cubic NaPd₃O₄ (space group Pm3̄n), r2SCAN-relaxed structure
functional: r²SCAN + Boltzmann transport with a constant relaxation time
remark: this method missed its lab check on Hall coefficients for a constant mean free path
ordinary weak-field Hall coefficient at 295 K (negative if electron-like): 2.09 ×10⁻¹⁰ m³/C

orthorhombic Rb₂Au₃ (space group Immm), r2SCAN-optimized geometry with lattice parameters a < b < c
functional: r²SCAN+SOC + Boltzmann transport with a constant relaxation time
remark: the same calculation in r2SCAN missed its lab check on Hall coefficients for a constant mean free path; so anisotropic that a polycrystal's value can lie far from the mean
ordinary weak-field Hall coefficient at 295 K (negative if electron-like) (field along a): -4.32 ×10⁻¹⁰ m³/C
ordinary weak-field Hall coefficient at 295 K (negative if electron-like) (field along b): -4.36 ×10⁻¹⁰ m³/C
ordinary weak-field Hall coefficient at 295 K (negative if electron-like) (field along c): 0.706 ×10⁻¹⁰ m³/C
ordinary weak-field Hall coefficient at 295 K (negative if electron-like) (averaged over directions): -2.66 ×10⁻¹⁰ m³/C

ZrRu3C (space group Pm-3m), r2SCAN structure
functional: HSE06 + Boltzmann transport with a constant relaxation time
remark: the same calculation in r2SCAN missed its lab check on Hall coefficients for a constant mean free path; the mean Hall coefficient's sign depends on the scattering that is assumed
ordinary weak-field Hall coefficient at 295 K (negative if electron-like): 1.91 ×10⁻¹⁰ m³/C

CaAuIn2 (space group Cmcm), r2SCAN structure, axes a < c < b
functional: HSE06 + Boltzmann transport with a constant mean free path
remark: the same calculation in r2SCAN missed its lab check
ordinary weak-field Hall coefficient at 295 K (negative if electron-like) (field along a): -2.85 ×10⁻¹⁰ m³/C
ordinary weak-field Hall coefficient at 295 K (negative if electron-like) (field along b): 3.11 ×10⁻¹⁰ m³/C
ordinary weak-field Hall coefficient at 295 K (negative if electron-like) (field along c): 2.43 ×10⁻¹⁰ m³/C
ordinary weak-field Hall coefficient at 295 K (negative if electron-like) (averaged over directions): 0.896 ×10⁻¹⁰ m³/C